C1 Cr1 Ta1 [P3m1, no. 156], biaxial ε∥ = +0.75%, (11-20) plane by r2SCAN+SOC => density of states within about 0.2 eV of the Fermi level 0.437 states/eV per atom, mean Fermi velocity 3.956 10⁵ m/s
As3 S1 Sc4 [Cmmm, no. 65] by rMS-RPBEl (remark: doubtful: it includes the strain energy of another functional's geometry) => formation energy -1.55 eV/atom
Ir1 Ti2 [I4/mmm, no. 139] by r²SCAN (remark: without LO-TO splitting) => highest zone-center phonon frequency 367 cm-1
Al2 Ga2 In1 N5 [Cm, no. 8] by PBEsol (remark: without LO-TO splitting) => highest zone-center phonon frequency 737 cm-1
AgZnGaSe3 [Cm] by r²SCAN => lowest optical phonon at the zone centre (negative if imaginary) 35.03 cm⁻¹, mean lattice thermal conductivity at 300 K 2.486 W/(m K), mean lattice thermal conductivity at 300 K with a single isotope of each element 2.508 W/(m K)
O2 Ru2 S4 Sr1 [C2, no. 5], biaxial ε∥ = +1%, (001) plane by MS1 => density of states within about 0.2 eV of the Fermi level 0.464 states/eV per atom
Al5 As5 Ga1 N1 [P3m1, no. 156] by PBEsol => volume 20.6 Å³/atom
F6 In1 Na2 Tl1 [R3, no. 146] by r²SCAN => lowest optical phonon at the zone centre (negative if imaginary) 51.68 cm⁻¹, mean electronic relative permittivity 2.358, long-wavelength refractive index (mean over directions) 1.536, birefringence (extraordinary less ordinary index) -0.009
KNa2Au3BiSb [R3m] by HSE06 => density 7.607 g/cm³, mean distance to the nearest neighbour 2.994 Å, lattice constant a 5.934 Å, lattice constant c 21.62 Å, mean distance from the Bi site to its 3 nearest neighbours 2.788 Å
Pb2 Ru1 [I4/mcm, no. 140] by r²SCAN (remark: without LO-TO splitting) => highest zone-center phonon frequency 171 cm-1
Hf2 O6 Pb1 Sr1 [Imm2, no. 44], [001] axis strained uniaxially by -1% by PBEsol (remark: without LO-TO splitting) => highest zone-center phonon frequency 802 cm-1
V3Zn [P4/mmm] by PET-OMat-S (machine-learned potential) => formation energy 0.00 eV/atom